| Compound | Space group | System | Functional | Remark | Result |
|---|---|---|---|---|---|
| C2H8FN4O4P | Cc, monoclinic | - | HSE06+D3 | - | shortest F nearest-neighbour distance 1.572 Å; longest F–X distance (X = first-shell neighbor) 1.572 Å |
| platinum(IV) fluoride | I4_1md, tetragonal | uniaxial [110] strain of +0.75% | DFT-PBEsol | doubtful: the cell may not be fully relaxed | shortest F nearest-neighbour distance 1.867 Å; longest F–X distance (X = first-shell neighbor) 2.040 Å; mean ε_trans -0.354 % |
| BaAg2IrF8 | P2/m, monoclinic | - | DFT (r2SCAN) | - | shortest F nearest-neighbour distance 1.950 Å; longest F–X distance (X = first-shell neighbor) 2.905 Å |
| Sn4Se3SC4N4F4 | Pm, monoclinic | - | r²SCAN+rVV10 | - | shortest F nearest-neighbour distance 2.210 Å; longest F–X distance (X = first-shell neighbor) 2.553 Å |
| CCl3F3Ge | C2/m, monoclinic | - | HSE06+D3 | - | shortest F nearest-neighbour distance 1.341 Å; longest F–X distance (X = first-shell neighbor) 1.345 Å |
| C18H10F2N2O4 | P-1, triclinic | pressurized to 1 GPa | r²SCAN+D3(BJ) | doubtful: two programs disagree under rVV10 | shortest F nearest-neighbour distance 1.341 Å; longest F–X distance (X = first-shell neighbor) 1.341 Å |
| Ga2F3 | C2/m, monoclinic | - | hybrid DFT (HSE06) | - | shortest F nearest-neighbour distance 1.935 Å; longest F–X distance (X = first-shell neighbor) 2.411 Å |
| C6FI2N3O6 | C2, monoclinic | - | HSE06+D3 | - | shortest F nearest-neighbour distance 1.315 Å; longest F–X distance (X = first-shell neighbor) 1.315 Å |
| C2H12F6N6Ti | C2/m, monoclinic | - | r²SCAN+D3(BJ) | - | shortest F nearest-neighbour distance 1.842 Å; longest F–X distance (X = first-shell neighbor) 1.873 Å |